Computed values

| crystal | space group | theory | density of states within about 0.4 eV of the Fermi level [states/eV per atom] | spin polarisation near the Fermi level [%] | largest spin moment on one atom [μB] |
|---|---|---|---|---|---|
| CoHf<sub>4</sub>Se<sub>8</sub> | C2/m | AM05 | 0.412 | -39.76 | 1.626 |